Simulation summary

With r²SCAN + Landauer transport, we obtain for Cl at the (11-21)[1-100] symmetric tilt boundary in hexagonal close-packed Ru (substituting for Ru, 2.39 solute atoms per nm²) (remark: this method missed its lab check on pure metals' clean boundaries) a specific resistance added to the clean boundary's of 0.171 fΩ m², a specific resistance of 0.567 fΩ m², a mean electron reflection probability of 47.1 % and a Landauer conductance per area of 0.8297 ×10¹⁵ S/m².
With LAK + Landauer transport, we obtain for S at the Σ27 (115)[1-10] symmetric tilt grain boundary in fcc Cu (substituting for Cu, 3.01 solute atoms per nm²) (remark: the same calculation in r2SCAN missed its lab check on pure metals' clean boundaries; may depend on the cell's size; the solute changed the boundary's structure; may not be converged) a specific resistance added to the clean boundary's of 0.264 fΩ m², a specific resistance of 0.388 fΩ m², a mean electron reflection probability of 30.4 % and a Landauer conductance per area of 0.7839 ×10¹⁵ S/m².
Calculations on S at the asymmetric 52.2° grain boundary (3 -4 0)/(2 -11 10) (Σ75) in fcc Rh (lowest arrangement found, 3.69 solute atoms per nm²) with LAK + Landauer transport (remark: the same calculation in r2SCAN missed its lab check on pure metals' clean boundaries) yield a specific resistance added to the clean boundary's of 0.124 fΩ m², a specific resistance of 0.527 fΩ m², a mean electron reflection probability (incident from the (3 -4 0) grain) of 55.4 %, a mean electron reflection probability (incident from the (2 -11 10) grain) of 55.0 % and a Landauer conductance per area of 1.049 ×10¹⁵ S/m².
Calculations on Al on Ti sites of the (011) twin boundary in the C54 polymorph of TiSi2 (3.53 solute atoms per nm², with a the shortest axis and c the longest) with PBEsol + Landauer transport (remark: the same calculation in r2SCAN missed its lab check on pure metals' clean boundaries; may not be converged) yield a specific resistance added to the clean boundary's of 1.2 fΩ m², a specific resistance of 1.98 fΩ m², a mean electron reflection probability of 54.8 % and a Landauer conductance per area of 0.2765 ×10¹⁵ S/m².
Calculations on Si at the Σ13 (510)[001] symmetric tilt grain boundary in bcc Mo (interstitial, 3.95 solute atoms per nm²) with LAK + Landauer transport (remark: the same calculation in r2SCAN missed its lab check on pure metals' clean boundaries; may not be converged) yield a specific resistance added to the clean boundary's of 0.308 fΩ m², a specific resistance of 0.933 fΩ m², a mean electron reflection probability of 52.7 % and a Landauer conductance per area of 0.5649 ×10¹⁵ S/m².
With r²SCAN + Landauer transport, we obtain for an H interstitial at the Σ3 (111)[1-10] symmetric tilt grain boundary of CsCl-type RuAl (3.24 solute atoms per nm²) (remark: this method missed its lab check on pure metals' clean boundaries; may not be converged) a specific resistance added to the clean boundary's of 0.090 fΩ m², a specific resistance of 1.59 fΩ m², a mean electron reflection probability of 68.8 % and a Landauer conductance per area of 0.4319 ×10¹⁵ S/m².
Calculations on a C11b MoSi2 bicrystal with Mg-for-Mo substitution at its (112)[1-10] symmetric tilt boundary (4.89 solute atoms per nm²) with LAK + Landauer transport (remark: the same calculation in r2SCAN missed its lab check on pure metals' clean boundaries; may not be converged; sensitive to the cell, as the crystal has few channels) yield a specific resistance added to the clean boundary's of -6.9 fΩ m², a specific resistance of 9.47 fΩ m², a mean electron reflection probability of 52.4 % and a Landauer conductance per area of 0.05539 ×10¹⁵ S/m².
With LAK + Landauer transport, we obtain for interstitial oxygen at the asymmetric Σ27 grain boundary (1 -4 1)/(-11 -4 5) in body-centred cubic tungsten (35.4° misorientation) (site ranked 1 of 88 from the most stable by a learned potential, 0.78 solute atoms per nm²) (remark: the same calculation in r2SCAN missed its lab check on pure metals' clean boundaries) a specific resistance added to the clean boundary's of 0.088 fΩ m², a specific resistance of 1.74 fΩ m², a mean electron reflection probability (incident from the (1 -4 1) grain) of 57.5 %, a mean electron reflection probability (incident from the (-11 -4 5) grain) of 55.8 % and a Landauer conductance per area of 0.3248 ×10¹⁵ S/m².